Formula  Space group  System  Method  Remark  Result
TaMo2Si3C6  P3m1  -  r²SCAN  -  formation energy from the elements 0.1 eV/atom
Ir2PtAl3  Cmmm  -  MACE-MPA-0 (machine-learned potential)  -  formation energy from the elements -0.9 eV/atom
Ga3Al3N4As2  P3m1  -  LDA  doubtful: it includes the strain energy of another functional's geometry  formation energy from the elements -0.6 eV/atom
Y2Pt2In  P4/mbm  -  r²SCAN  -  bulk modulus K 106 GPa
Ag5Te2Se  C2/c  biaxial ε∥ = +1.2%, (001) plane  r²SCAN  -  E_strain 1.267 meV atom⁻¹; mean biaxial stress (tension positive) 0.656 GPa
Ru2Co3PtAl2  Pmmm  -  r²SCAN  -  electronic DOS in a window of about ±0.2 eV centered on the Fermi energy 0.989 states/eV per atom
LiRuC2O6  R-3  -  r²SCAN  -  bulk modulus K 89 GPa
Fe4TiSi3  P4/mmm  under biaxial strain of +2% in the (001) plane, other dimensions fixed  PBEsol  -  electronic DOS in a window of about ±0.2 eV centered on the Fermi energy 0.284 states/eV per atom; E_strain 15.26 meV atom⁻¹; mean biaxial stress (tension positive) 11.26 GPa